{"formula": "Co₂ZrSb₂", "sg": "I4/mmm", "xc": "HSE12", "remark": "doubtful: it relaxed to a cell whose proportions differ from the given one's by over 8%", "density of states N(E) averaged over approximately E_F ± 0.2 eV [states/eV per atom]": 0.373, "spin polarization near the Fermi level [%]": -16.54, "largest local magnetic moment (spin contribution) [Bohr magnetons]": 1.525}
{"formula": "ReTiSSe₃", "sg": "P3m1", "xc": "r²SCAN+rVV10", "density of states N(E) averaged over approximately E_F ± 0.2 eV [states/eV per atom]": 0.549, "spin polarization near the Fermi level [%]": 64.20, "largest local magnetic moment (spin contribution) [Bohr magnetons]": 0.691}